Calculated properties

HSE06 on r2SCAN geometries predicts that an In atom (bonded to 6 O at 2.07 to 2.31 Å) in amorphous indium-zinc oxide (5:1 In:Zn) (no defects, quench #3) (remark: such values missed their lab check, which had only other elements; a learned potential made the glass) has a quadrupole coupling constant C_Q of ¹¹⁵In of -253 MHz.
r2SCAN+rVV10//rev-vdW-DF2 gives the reaction Ti(CH3CH(CH3)O)4* → Ti(CH3CH(CH3)O)3(CH3C(CH3)O)* + H* on Si-terminated C54-TiSi2(111) precovered with 17.6 Ti per nm² (lateral cell area: 1.82 nm²) (remark: the same calculation in rev-vdW-DF2 missed its lab check on clean surfaces' barriers; the surface itself rearranges; may include the slab's own magnetism; only an estimate, as no saddle converged) an Ea,app (from the gas-phase reactant) of -5.14 eV and a transition-state energy relative to that on the clean surface, both referenced to the gas phase of -4.26 eV.
r2SCAN ΔSCF on HSE06 geometries predicts that a Si atom (bonded to 3 O at 1.58 to 1.60 Å and 1 F at 1.68 Å; bonded to the added F; 2.0 Å into the amorphous SiO2 from the interface at the Ga face (0001) of GaN) at an O vacancy with added F (charge +1; 1.0 Å into the amorphous SiO2 from the interface at the Ga face (0001) of GaN) in a stack of SiO2/GaN (polar faces) (remark: atoms' shifts narrowly missed their lab check; one small model of the interface; the frozen core made Si's shifts 12% too large in test molecules) has a ΔBE(Si 2p) vs. the interior mean of defect-free amorphous SiO2 of 0.66 eV.
optB88-vdW//rev-vdW-DF2 gives bond scission in CH3OH* to give CH3* and OH* on Mo(110) with a pre-existing C6H6 adlayer of density 1.7 nm⁻² (lateral cell area: 1.75 nm²) (remark: the same calculation in rev-vdW-DF2 missed its lab check on clean surfaces' barriers; the program warned about an electronic state) an activation barrier relative to the adsorbed reactant of 0.92 eV and a reverse barrier referenced to the products adsorbed separately of 2.71 eV.
harmonic transition-state theory on RPBE//rev-vdW-DF2 gives the reaction SiH3N(CH3)2* → N(CH3)2* + SiH3* on Si-terminated IrSi(011) (axes b < a < c) precovered with 19.1 Ir per nm² (lateral cell area: 1.57 nm²) (remark: only an estimate, as no saddle converged; may be too fast, as any rise to the separated fragments isn't counted; a reactant or product has no intact minimum; further bonds break past the saddle) a reactive sticking coefficient at 300 °C (log10) of -3.5.
r2SCAN+rVV10 predicts that a Si atom (in Cl3Si; bonded to 3 Cl, and to Al of the surface) of the adsorbed product of the step SiCl4 → SiCl3* + Cl* on clean Al(111) surface (coverage 0.91 × 10¹⁴ cm⁻²) (remark: the product may have lower forms) has a shortest Si-Cl bond distance of 2.07 angstrom, a longest Si–Cl bond length of 2.08 angstrom, a r(Si_ads–Al_surf) of 2.47 angstrom and a height z (z = 0 at the top heavy atom of the adsorbate-free surface) of 2.6 angstrom.
rev-vdW-DF2 predicts that the reaction Ni(CH2CHCH2)(Cp)* → Ni(CH2CHCH)(Cp)* + H* on Ni-terminated δ-Ni2Si(100) (axes b < a < c) precovered with 13.4 Si per nm² (1.05 nm² cell) (remark: this method missed its lab check on clean surfaces' barriers; the surface itself rearranges; it binds differently on the clean surface) has a transition-state energy relative to that on the clean surface, both referenced to the gas phase of 2.13 eV.
rev-vdW-DF2 gives SiHI2 adsorbed on Si-terminated tetragonal MoSi2(112) precovered with 9.7 CO per nm² (1.24 nm² cell) (remark: the surface itself rearranges; the layer rearranges into a lower form than its reference; an adsorbed state may be short-lived; the layer has a lower arrangement that the search missed; may include a further rebuilding of the surface) a minimum Si-Si bond length between adsorbate and surface of 2.44 angstrom, an I–Si bond length in the adsorbate of 2.46 angstrom and a Si–H bond length in the adsorbate of 1.49 angstrom.
DD-PBE0 on HSE06 geometries gives a Nb–Si defect pair (Nb_Zr–Si_Zr) in monoclinic zirconia (P21/c, No. 14) (charge -1, spin 1, about C1 symmetry, nucleus: Nb with 7 O at 2.15 to 2.30 Å, part of the defect and with the most spin) (remark: not checked against measurements) a ⁹³Nb quadrupolar coupling constant (CQ) of -28.7 MHz.
PBEsol gives silicon carbide (SiC) (F-43m, No. 216) (uniaxial tension along [100] superimposed on a constant hydrostatic pressure of 4 GPa, other stress components relaxed, stress and strain relative to the hydrostatic state) a true stress in tension at 30% strain of 96.2 GPa, a true stress in tension at 32.5% strain of 97.9 GPa, a true stress in tension at 35% strain of 97.3 GPa and a true stress in tension at 37.5% strain of 94.8 GPa.
HSE06-D3(BJ)//r2SCAN+rVV10 predicts that the reaction Li* + PEt3(g) → Li(PEt3)* at a top Li atom (originally bonded to 5 F) on LiF(100) (1.18 nm² cell) (remark: not checked against measurements) has an energy change on ligand uptake of -0.88 eV.
LDA gives a bilayer of GaSe-type GaInTe2 (Te-Ga-In-Te from the bottom) on GaSe-type GaInTe2 (Te-In-Ga-Te from the bottom) sliding from AbbA BccB to AbbA CaaC stacking (registry given bottom first, anions in caps) (remark: not checked against measurements; the LDA lacks long-range dispersion) an interlayer binding energy of 10.53 meV/Å².
CCSD(T)//ωB97X-D3(BJ) gives the gas-phase dipolar dissociation e⁻ + TiCl4(CO) → TiCl4⁻ + CO⁺ + e⁻ (remark: not checked against measurements; some of this molecule's thresholds have a large triples correction) a thermochemical onset at 0 K of 11.26 eV.
r2SCAN+rVV10 gives the reaction Si-C + HBr → Si-Br + H-C of one molecule with one Si-C bond in amorphous SiOC (9 at.% C, no H, modeled as Si42C10O64) (bond with min. ETS among those tested) (remark: barely checked against measurements; the glass is a bond-switching model; probably about 0.2 eV too low, to judge by coupled cluster on molecules; the molecule may have easier ways to react) a reaction barrier measured from the molecule's most stable state beside the bond of 1.36 eV.
r2SCAN+rVV10 gives an isolated slab with 6 metal-atom layers built from bulk P21/c HfO2 in the (-111) orientation (with 2 H2O taken up on each face, doped with 1 La for Hf and 1 interstitial H per 44 Å² cell, dopants in the outermost cation layer) (remark: not checked against measurements; sensitive to the arrangement of H; the k-mesh can miss a band edge) an IE (dopant-side face) of 6.34 eV, an ionization energy at the surface far from the dopants of 6.54 eV, an electron affinity χ on the dopant side of 1.72 eV, an electron affinity (EA) at the face farther from the dopants of 1.92 eV and a computed VBM–CBM gap (counting any surface states) of 4.62 eV.
r2SCAN+rVV10//rev-vdW-DF2 predicts that the reaction Co(Me-amd)2* → Co(Me-amd)* + Me-amd* on Si-terminated CoSi2(111) precovered with 2.0 Me-amd per nm² (1.49 nm² cell, Me-amd: N,N'-dimethylacetamidinate) (remark: the same calculation in rev-vdW-DF2 missed its lab check on clean surfaces' barriers; the layer rearranges into a higher form than its reference, and a lower one may exist; no saddle was found on the path; may be bound too weakly, as this method favours another spin; the top lies below the separated reactants or products) has an activation energy along the proposed path, from the adsorbed reactant of -0.03 eV and a maximum energy along the proposed reaction path, relative to the gas-phase reactant of -2.17 eV.
r2SCAN gives Be on Ga's site next to interstitial Li in beta-Ga2O3 (C2/m) (charge 0, at a 4-fold site of Ga, Cs symmetry, local vibrational mode: the 2nd highest of 2, shared by the defect's Li and Be) a kinetic energy distribution (KED) fraction for the Be atom in the defect of 0.50, a kinetic energy distribution (KED) fraction for the Li atom in the defect of 0.23, a fraction of the mode's kinetic energy on one O atom 1.59 Å from the defect Be atom of 0.08, a mode kinetic energy fraction on O at 1.55 Å from the defect Be atom (higher value of 2 such neighbors) of 0.05 and a mode kinetic energy fraction on O at 1.55 Å from the defect Be atom (lower value of 2 such neighbors) of 0.05.
BEEF-vdW on rescaled rev-vdW-DF2 geometries gives atomic S on the Si-terminated ZrSi2(021) surface (axes c < a < b, 1.6 S atoms/nm², most stable site) (remark: the same calculation in rev-vdW-DF2 missed its lab check on pure metals) a formation energy of adsorbed S from H2S(g) with H2(g) as by-product (negative means exothermic) of -1.99 eV.
r2SCAN on HSE06 geometries gives a C–Sn defect pair (C_O–Sn_Hf) in monoclinic hafnium oxide (P21/c, No. 14) (charge +1, spin 1/2, on the O site with 3 Hf at a mean 2.08 Å, about C1 symmetry, nucleus: O with 4 Hf at 2.11 to 2.25 Å, 2.7 Å from the atom with the most spin) (remark: this charge is never the stable one) a ¹⁷O quadrupolar coupling constant CQ of -0.76 MHz and an integrated spin magnetization in the atom's Voronoi volume of 0.021 electrons.
PBEsol predicts that the band of the bend of OH bonded to B (mixed with the Si-O stretch of O bonded to B and Si; B-O stretch of O bonded to B and Si; the highest in wavenumber of 3 such; one mode per cell) at the reacting site before the step B-O-H* + Hf(NMe2)4 → B-O-Hf(NMe2)3* + HNMe2 (earlier: BCl3 binds at O-H and loses Cl as HCl, then H2O replaces the grafted group's Cl with OH, releasing HCl (twice)) on hydroxylated α-cristobalite SiO2(101) (single silanols, 4.9 OH/nm²) (A_cell = 1.6 nm²) (remark: such values missed their lab check in r2SCAN+rVV10) has a harmonic frequency ω of 1070 cm-1.
HSE06 on r2SCAN geometries gives interstitial Be at the threading screw (c-type) dislocation in AlN (P63mc) (Burgers vector [0001], line along [0001], lowest core structure found, one defect per 10.0 Å of line) (remark: not checked against measurements) a most stable charge state at the dislocation core with the Fermi level at mid-gap of 0.00 e, a ground-state charge of the defect in bulk material away from the dislocation, EF at the middle of the band gap of 2 e, a charge transition level ε(+2/0) at the dislocation core, relative to the bulk VBM of 2.30 eV, a charge transition level ε(0/-1) at the dislocation core, relative to the bulk VBM of 3.53 eV, a charge transition level ε(+2/+1) in the bulk, relative to the VBM of 3.64 eV and a charge transition level ε(+1/0) in the bulk, relative to the VBM of 4.36 eV.
r2SCAN predicts that a Zn atom (bonded to 4 O at 1.90 to 2.10 Å) in amorphous indium-zinc oxide (1:5 In:Zn) (no defects, quench #6) (remark: such values missed their lab check; a learned potential made the glass) has a C_Q(⁶⁷Zn) of -24.3 MHz and an EFG asymmetry parameter η of 0.89.
DD-PBE0 on HSE06 geometries gives a Fe–N defect pair (Fe_Ga–N_i) in gallium nitride (GaN) (charge +1, spin 5/2, about C1 symmetry, nucleus: Fe with 5 N at 1.90 to 2.03 Å, part of the defect and with the most spin) (remark: a state with opposed spins is lower; not HSE06's ground state) an integrated spin magnetization in the atom's Voronoi volume of 3.623 electrons.
r2SCAN+rVV10//rev-vdW-DF2 gives bond scission in (CH3)2NNH2* to give N(CH3)2* and NH2* on Ru(0001) with a pre-existing NH adlayer of density 9.8 nm⁻² (lateral cell area: 1.02 nm²) (remark: the same calculation in rev-vdW-DF2 missed its lab check on clean surfaces' barriers; the layer rearranges into a higher form than its reference, and a lower one may exist; it binds differently on the clean surface) a transition-state energy relative to that on the clean surface, both referenced to the gas phase of 1.50 eV.
r2SCAN-D4//ωB97X-D3(BJ) gives the gas-phase protolysis MoH2(EtCp)2 + HCOOH → MoH(EtCp)2(HCOO) + H2 (remark: the same calculation in ωB97M-V missed its lab check on activation energies) a ΔH‡(298 K) relative to separated reactants on the singlet surface of 120.3 kJ/mol.
r2SCAN on HSE06 geometries gives Sc on Mg's site next to Sc on Mg's site in MgO (Fm-3m) (charge 0, spin 1, about D2h symmetry, nucleus: O with 5 Mg at 2.07 to 2.12 Å and 1 Sc at 2.25 Å, 2.25 Å from the atom with the most spin, mean of 4 alike) (remark: in a test radical the isotropic part was over 25% off the all-electron value) a Fermi contact hyperfine coupling a_iso of ¹⁷O of -0.96 MHz and a ¹⁷O anisotropic hfi parameter (A∥ − a)/2 of -0.54 MHz.
LAK on r2SCAN geometries predicts that an O atom (bonded to 2 In and 2 Zn; 3.16 Å from the defect) at interstitial H (charge -1; as a hydroxyl; nearest metals In at 2.3 Å, Zn at 2.5 Å, In at 2.5 Å, In at 2.7 Å and Zn at 3.0 Å) in amorphous In-Ga-Zn oxide (In:Ga:Zn = 5:1:3) (remark: such values missed their lab check; a learned potential made the glass; metals trap two of the electrons, and in HSE06 such forms are almost never as stable as charge +1; includes a lasting rearrangement of the glass) has a ¹⁷O quadrupolar coupling constant C_Q of 1.79 MHz.
HISS gives Si on Ga's site with added H near the interface of Al2O3 on cation-terminated In0.5Ga0.5As(001) (3.7 Å from interface 1 into the In0.5Ga0.5As, whose upper (001) face is cation-terminated and abuts Al2O3) (remark: one site in one model; shallow levels aren't counted; the passivant doesn't stay bonded at the defect; includes a wider rearrangement of the stack) an equilibrium charge state with EF = E_VBM of In0.5Ga0.5As of 2 e and a charge state with the lowest formation energy for EF at the CBM of In0.5Ga0.5As of 0.00 e.
r2SCAN ΔSCF gives a Ti–H defect pair (Ti_Mo–H_i) in 2H-molybdenum disulfide (P63/mmc, No. 194) (2H polytype, at the measured lattice, charge -1, atom: Ti with 6 S at 2.39 to 2.42 Å, part of the defect) (remark: such values missed their lab check, which had only other elements) a Ti 2p binding energy minus that of titanium substituting for molybdenum in charge state -2 of 0.50 eV, a Ti 2p BE shift due to initial-state effects, relative to the Ti-on-Mo defect at q = -2 of 0.52 eV and a final-state contribution to the Ti 2p core-level shift relative to Ti on the Mo site in charge state -2 of -0.02 eV.
HSE06-D3(BJ)//r2SCAN+rVV10 with a ωB97M-V cluster correction gives the etch step (*Si)GeH3 → *SiH + GeH2(g) (GeH2 leaving; once the site has reacted with 2 H2) on Si0.5Ge0.5(100)-(2×1):H (one H per dimer atom) (Ge–H = 1.53/1.53/1.54 Å and Ge–Si = 2.40 Å at the reacting Ge before scission of its 1.53 and 2.40 Å bonds, 1.22 nm² supercell) (remark: r2SCAN+rVV10 missed its lab check on desorption; may include the relief of strain in an etched pit; one random arrangement of the alloy) an energy of reaction to form the isolated products of 1.83 eV.
r2SCAN predicts that zinc blende AlN with Ga on 12.5% of the cation sites and Y on 12.5% of the cation sites (stress-free, one quasi-random Al36Ga6Y6N48 cell) (remark: not checked against measurements) has an energy difference from the wurtzite phase, E − E_wurtzite of 46.8 meV per formula unit.
PBEsol predicts that one Co atom adsorbed on two Cu monolayers grown pseudomorphically on Rh(111) (remark: the added element's arrangement is assumed) has a shortest interatomic distance to Cu at the equilibrium adsorption site (lowest in energy) of 2.31 angstrom, a Δz from the clean surface's topmost atom, at the most stable binding site of 1.59 angstrom, a Bader charge in the ground-state adsorption site of 0.11 e, an adatom local spin magnetic moment, magnitude, by Hirshfeld analysis at the energetically most favourable site of 2.05 μ_B and an E_hcp − E_fcc of -0.020 eV.